Simulation summary

Task: estimate the r2SCAN with HSE06's shift result for non-crystalline Ge30Te46Se24 (remark: a learned potential made the glass; this method failed a lab check: Tauc gap, between like materials).
Answer: theoretical Tauc gap 0.778 eV

Task: estimate the r2SCAN with HSE06's shift result for non-crystalline 47.1Al2O3-42.6HfO2-10.3ZrO2 (mol%) (remark: a learned potential made the glass).
Answer: theoretical Tauc gap 5.69 eV and refractive index at 633 nm 1.860

Q: What does r2SCAN with HSE06's shift give for non-crystalline 88.3ZrO2-11.7Lu2O3 (mol%) (remark: a learned potential made the glass)?
A: The theoretical Tauc gap is 5.21 eV and the refractive index at 633 nm is 2.137.

Q: What does r2SCAN with HSE06's shift give for non-crystalline 51.7Ta2O5-33.3HfO2-15Y2O3 (mol%) (remark: a learned potential made the glass)?
A: The theoretical Tauc gap is 4.69 eV and the refractive index at 633 nm is 2.109.

Q: What does r2SCAN with HSE06's shift give for amorphous Zr54Al23Sc23 oxide (remark: a learned potential made the glass)?
A: The theoretical Tauc gap is 5.23 eV and the refractive index at 633 nm is 2.079.

Q: What does r2SCAN with HSE06's shift give for amorphous Al39Hf33Ti28 oxide (remark: a learned potential made the glass)?
A: The theoretical Tauc gap is 4.44 eV and the refractive index at 633 nm is 2.054.

Task: estimate the r2SCAN with HSE06's shift result for non-crystalline 77Al2O3-23Y2O3 (mol%) (remark: a learned potential made the glass).
Answer: theoretical Tauc gap 5.77 eV and refractive index at 633 nm 1.739

Q: What does r2SCAN with HSE06's shift give for non-crystalline Ge5S60Se35 (remark: a learned potential made the glass; this method failed a lab check: Tauc gap, between like materials)?
A: The theoretical Tauc gap is 2.05 eV.